Within DFT-r2SCAN, a vacant Hf site in baddeleyite-type HfO₂ (μ_tot(q = -1) = 1 μB, μ_tot(q = -2) = 0 μB, q = -2 in a metastable atomic configuration) (remark: one charge is never the lowest (negative U); the host also self-traps holes; such energies were too low in their lab check) is found to have an optical ionization energy (vertical) for hole detrapping from charge -1 of 3.35 eV.